Simulation summary

Q: What does r²SCAN give for Mg on the Si sublattice at the (011) twin in C54 TiSi2 (0.88 at./nm² of solute, a < b < c) (remark: not checked against measurements; the solute's site lies off the boundary plane)?
A: The segregation energy at the most favourable site relative to the corresponding bulk TiSi2 site, negative if bound is 0.02 eV.